Formula & Space group & System & Theory & Lattice parameter a [angstrom] & Cell parameter along the b axis [angstrom] & Lattice constant c [angstrom] & Density [g/cm3] & Mean nearest-neighbour (NN) spacing [angstrom] & Minimum first-shell distance around B [angstrom] \\
\hline
Ti$_{5}$NiBSi$_{2}$ & Amm2 & +1% biaxial strain in the (001) plane & PBEsol & 3.358 & 11.38 & 6.422 & 4.939 & 2.388 & 2.121 \\